Computed values

Pr₅Si₂O₈(SeO₃)₃F (P1̄, no. 2) was studied in r2SCAN with HSE06 band edges (remark: only lower bounds), where its n-type doping limit (E_CBM − EF) equals 2.18 eV. PtI3 (C2/c) was studied in r2SCAN+rVV10 with HSE06 band edges, where its n-type doping limit (E_CBM − EF) equals -0.36 eV.